Calculated properties

Task: estimate the r2SCAN result for TaMg2La3O9 in P2_1/c, no. 14.
Answer: mean Bader basin volume (La) 17.8 Å³, mean Bader basin volume (Mg) 4.5 Å³, mean Bader basin volume (Ta) 8.8 Å³ and mean Bader basin volume (O) 13.3 Å³

Q: What does r2SCAN give for V4CoS8 in P6_3/mmc, no. 194?
A: The mean Bader basin volume (Co) is 10.1 Å³, the mean Bader basin volume (V) is 9.1 Å³ and the mean Bader basin volume (S) is 20.5 Å³.